Computed values

Formula, Symmetry, Theory, Remark, Result
Rb2CoF5 (rubidium cobalt fluoride), No. 123, r²SCAN+U, -, largest site-resolved magnetic moment 3.10 Bohr magnetons; spontaneous magnetization 0.00 T; ferromagnetic stabilization energy relative to the lowest competing magnetic order -59 meV per magnetic atom
Li3Cr5Te8 (lithium chromium telluride), No. 166, GGA-PBE, -, largest site-resolved magnetic moment 3.68 Bohr magnetons; spontaneous magnetization 0.53 T; spin polarization ratio at the Fermi energy (absolute value) 100 %; ferromagnetic stabilization energy relative to the lowest competing magnetic order 35 meV per magnetic atom
KSrFeIrO6, I-4, r²SCAN+U, -, largest site-resolved magnetic moment 3.96 Bohr magnetons; spontaneous magnetization 0.00 T; ferromagnetic stabilization energy relative to the lowest competing magnetic order -53 meV per magnetic atom
Eu2(CO3)F2, No. 42, r²SCAN, the magnetic order is undecided, largest site-resolved magnetic moment 6.74 Bohr magnetons; spontaneous magnetization 1.48 T; ferromagnetic stabilization energy relative to the lowest competing magnetic order 0.0 meV per magnetic atom